DFT results

DFT (r2SCAN) run on low-density non-crystalline InGaZnO₄ (mass density 4.75 g/cm³), Ga atom (bonded to 4 O; 3.96 Å from the defect) at an O vacancy holding two H (charge +2; as one H on metal and a hydroxyl; the missing O was bonded to 2 In and 1 Zn; nearest metals In at 2.0 Å, Zn at 2.5 Å, Zn at 2.8 Å, Zn at 3.7 Å and Ga at 4.0 Å) (remark: such values missed their lab check; a learned potential made the glass; includes a lasting rearrangement of the glass; the sign means little, as η is near 1) finished: quadrupole coupling C_Q of ⁷¹Ga = 21.8 MHz, field-gradient asymmetry η = 0.94